DFT results

[r2SCAN meta-GGA] Na2PtO2 (Immm): formation energy = -1.3 eV/atom
[rev-vdW-DF2] Hf2B2H (P-6m2): net magnetic moment = 0.0 μB/atom
[r²SCAN+U] CaCu3Ti4O12 (Im-3): largest atomic moment = 0.65 μB, magnetisation = 0.00 T, lead of parallel spins over the best other order = -5 meV per magnetic atom; vs observed: ordered moment 1 μB (perovskite-like, powder, for Cu, neutron diffraction)
[GGA-PBE] Au3TlBi2 (P3m1): net magnetic moment = 0.0 μB/atom
[r2SCAN meta-GGA] BaPdAs (P-6m2): phonon-limited resistivity at 300 K along the best direction in r2SCAN = 21.71 μΩ cm
[r2SCAN meta-GGA] PbThTe (I4/mmm): phonon-limited resistivity at 300 K along the best direction in r2SCAN = 9.10 μΩ cm, ratio of the highest to the lowest resistivity by direction in r2SCAN = 19.03, phonon-limited resistivity at 77 K by Ziman's formula in r2SCAN = 2.80 μΩ cm, rise of the phonon-limited resistivity with temperature at 300 K in r2SCAN = 0.34 % per K, Drude lifetime of the electrons at 300 K in r2SCAN = 20.3 fs, plasma energy in r2SCAN = 4.26 eV
[r2SCAN meta-GGA] LiSn (P4/mmm): density = 5.04 g/cm³, energy above competing phases = -17 meV/atom, cohesive energy = 2.74 eV/atom, states at Fermi level = 0.30 per eV per atom
[r²SCAN+rVV10] RbTlCl2 (R-3m): volume = 34 Å³/atom
[HSE06 hybrid DFT] wurtzite BP (P63mc): formation energy = -0.5 eV/atom; vs observed: BP (cubic, F-43m): formation enthalpy -27.6 kcal/mol (298 K)
[HSE06 hybrid DFT] Al2Se3 (Cc): computed least direct gap = 2.92 eV, density = 3.79 g/cm³, energy above competing phases = 16 meV/atom; vs observed: band gap 3.1 eV (α, monoclinic), density 3.91 g/cm³ (monoclinic)
[Boltzmann equation in r²SCAN] Na2TeO3 (P2_1/c): share of the lattice thermal conductivity that is tunnelling between modes at 300 K by the Boltzmann equation in r2SCAN = 17 %, mean lattice thermal conductivity in r2SCAN at 300 K = 1.85 W/(m K), ratio of the best direction's lattice thermal conductivity to the worst's at 300 K by the Boltzmann equation in r2SCAN = 1.11, lattice thermal conductivity in its worst direction at 300 K by the Boltzmann equation in r2SCAN = 1.77 W/(m K), mean width of the phonons, as a share of their frequency, at 300 K by the Boltzmann equation in r2SCAN = 4.8 %
[Boltzmann equation in PET-MAD, on a structure that the potential relaxed and DFT didn't] BaZnAsF (P4/nmm), temperature: 300: share of the lattice thermal conductivity that is tunnelling between modes at 300 K by the Boltzmann equation in a learned potential = 3 %, share of the heat-carrying phonons' scattering that is by four-phonon collisions at 300 K by the Boltzmann equation in a learned potential = 7 %, free path beyond which half of the heat is carried at 300 K by the Boltzmann equation in a learned potential = 20.0 nm